First-principles data

When the reaction Mo(NtBu)2(NMe2)2 → Mo(NtBu)(NMe2)2* + NtBu* (Mo(NtBu)2(NMe2)2 = bis(tert-butylimido)bis(dimethylamido)molybdenum) at a full inhibitor layer of acetylacetone (enol) (bound by Hacac → C5H7O2* + ½ H2; 2.7 per nm²), less one molecule per cell, on clean W(110) (1.48 nm² supercell, gas pressure 10 Pa) is calculated with transition-state theory on rev-vdW-DF2//r²SCAN+rVV10 (remark: not checked against measurements; the inhibitors move aside, over an unknown barrier; with estimated vibrations), the log10(k/s⁻¹) from the adsorbed state at 250 °C is -1.5.
We ran harmonic transition-state theory on RPBE//rev-vdW-DF2 on the reaction iPr-dad* → CH3CH(CH3)NCHCNCH(CH3)CH3* + H* on Co/Si-terminated CoSi(100) (iPr-dad: 1,4-diisopropyl-1,4-diazabutadiene) and found that its log10(kf/s⁻¹) at 200 °C is 8.7, its log10(kf/s⁻¹) at 300 °C is 9.6, its log10(kf/s⁻¹) at 400 °C is 10.2, its log10 of the reverse reaction rate per site in s⁻¹ at unit coverages and 300 °C is 7.4 and its log₁₀ of the surface reaction probability per collision from the gas phase at 300 °C is -6.2.
We ran r2SCAN meta-GGA on an isolated 2.19 nm thick (100) slab of AlPt in P2_13, No. 198 (18 atomic planes, Al/Pt-terminated top and bottom, each cut 0.92 Å above the next Al/Pt plane, 300 K, J ∥ higher-σ in-plane <100> axis) (remark: not checked against measurements) and found that its ballistic conductance per width G/W at -0.2 eV relative to the Fermi level is 6.90 G₀/nm, its ballistic conductance per width G/W at -0.1 eV relative to the Fermi level is 6.11 G₀/nm, its ballistic conductance per width G/W at +0.1 eV relative to the Fermi level is 5.20 G₀/nm and its ballistic conductance per width G/W at +0.2 eV relative to the Fermi level is 5.93 G₀/nm.
When an O atom (bonded to 4 In; 3.78 Å from the defect) at interstitial H (charge +1; as a hydroxyl; nearest metals In at 2.7 Å, In at 2.7 Å, In at 2.8 Å, In at 3.0 Å and In at 3.1 Å) in non-crystalline In–Ga–Zn oxide with [In]:[Ga]:[Zn] = 4:1:1 is calculated with r2SCAN meta-GGA (remark: such values missed their lab check; a learned potential made the glass; the structure isn't a minimum in HSE06; includes a lasting rearrangement of the glass), the ¹⁷O NMR quadrupolar coupling parameter C_Q is -1.24 MHz and the ηQ is 0.58.